Simulation summary

compound, symmetry, system, method, result
cubic MgInGa4S8, F-43m, [111] axis strained uniaxially by -1%, r2SCAN, N(E) within ~0.4 eV of E_F 0.180 states/eV per atom; strain energy per atom 0.607 meV per atom; axial stress under uniaxial loading (tensile positive) -0.989 GPa
monoclinic Sn2Se3, C2/m, -, r²SCAN+rVV10, a-axis length 6.921 Å; unit-cell parameter b 3.994 Å; c 9.687 Å; calculated density 6.055 g/cm3; average distance from each atom to its closest neighbor 2.778 Å; average nearest-neighbor distance around Se (CN = 3) 2.802 Å